Calculated properties

SevenNet-0 (machine-learned potential) gives MgZrPtAg (F-43m) a formation energy of -0.59 eV per atom.
DFT-LDA gives CaIrCoSi2 (I-4m2) (remark: doubtful: it includes the strain energy of another functional's geometry) a formation energy of -0.85 eV per atom.
r2SCAN meta-GGA gives PbO2 (Pnnm) a formation energy of -0.97 eV per atom. When PbO2 (plattnerite, P42/mnm) is measured, the formation enthalpy is -277.4 kJ/mol (298.15 K).
r2SCAN+D3(BJ)-ATM predicts that Sc4CSn2 (I4/mmm) has a formation energy of -0.91 eV per atom.